DFT results

BaGe2 in P4332 by HSE06 => crystallographic density Dx 5.623 g/cm3, mean nearest-neighbour (NN) spacing 2.843 Å, lattice parameter a 6.937 Å, mean Ge–neighbor distance (3 nearest neighbors) 2.553 Å [lab value: a = 6.88 Å (cubic SrSi2 type); BaGe2 (orthorhombic BaSi2 type, Pnma): density = 5.14 g/cm³]
Lu3NiGa2In3 in P-62m by r2SCAN => crystallographic density Dx 9.605 g/cm3, mean nearest-neighbour (NN) spacing 2.782 Å, lattice parameter a 7.077 Å, lattice constant c 4.254 Å, mean In–neighbor distance (12 nearest neighbors) 3.052 Å
Sr6Se2Te3S in Cm by HSE06 => crystallographic density Dx 4.541 g/cm3, mean nearest-neighbour (NN) spacing 3.170 Å, lattice parameter a 23.69 Å, cell length b 4.550 Å, lattice constant c 7.906 Å, lattice angle β of the conventional cell 109.4 °
Al2Si2S3O3 in P1 by HSE06 => crystallographic density Dx 2.943 g/cm3, mean nearest-neighbour (NN) spacing 1.855 Å, lattice parameter a 5.237 Å, cell length b 5.259 Å, lattice constant c 6.053 Å, average O nearest-neighbor distance 1.672 Å
Hf5TiMo2C4N4 in C2 by r2SCAN => crystallographic density Dx 11.32 g/cm3, lattice parameter a 6.330 Å, cell length b 9.047 Å, lattice constant c 6.333 Å, lattice angle β of the conventional cell 90.59 °, mean Ti–neighbor distance (6 nearest neighbors) 2.220 Å
Al2Si2TeSe in P2/m by r2SCAN+rVV10 => crystallographic density Dx 3.457 g/cm3, mean nearest-neighbour (NN) spacing 2.447 Å, lattice parameter a 6.734 Å, cell length b 3.903 Å, lattice constant c 11.84 Å, lattice angle β of the conventional cell 102.1 °
CsSrTeF in P4/nmm by PBEsol => crystallographic density Dx 5.022 g/cm3, mean nearest-neighbour (NN) spacing 3.018 Å, lattice parameter a 4.798 Å, lattice constant c 10.54 Å, mean Sr–neighbor distance (4 nearest neighbors) 2.573 Å
Bi3Sb3Se4S2Te3 in P1 by HSE06+D3 => crystallographic density Dx 6.611 g/cm3, mean nearest-neighbour (NN) spacing 2.777 Å, lattice parameter a 7.136 Å, cell length b 7.150 Å, lattice constant c 10.23 Å, mean Bi–neighbor distance (6 nearest neighbors) 3.017 Å
Lu4SnGe3O14 in R-3m by r2SCAN => crystallographic density Dx 8.471 g/cm3, mean nearest-neighbour (NN) spacing 1.976 Å, lattice parameter a 7.042 Å, lattice constant c 17.26 Å, mean Sn–neighbor distance (6 nearest neighbors) 2.042 Å, mean Ge–neighbor distance (6 nearest neighbors) 1.903 Å
V2WSiGe5 in P1 by r2SCAN => crystallographic density Dx 8.707 g/cm3, mean nearest-neighbour (NN) spacing 2.547 Å, lattice parameter a 4.767 Å, cell length b 4.771 Å, lattice constant c 6.547 Å, mean Si–neighbor distance (10 nearest neighbors) 2.671 Å
Nb4Co6GaGe in P-6m2 by r2SCAN => crystallographic density Dx 9.271 g/cm3, mean nearest-neighbour (NN) spacing 2.482 Å, lattice parameter a 4.860 Å, lattice constant c 15.20 Å, mean Ga–neighbor distance (6 nearest neighbors) 2.394 Å
Mn4CoTe6 in R-3 by PBEsol => crystallographic density Dx 7.790 g/cm3, mean nearest-neighbour (NN) spacing 2.608 Å, lattice parameter a 6.839 Å, lattice constant c 16.49 Å, mean Co–neighbor distance (7 nearest neighbors) 2.632 Å, mean Mn–neighbor distance (7 nearest neighbors) 2.669 Å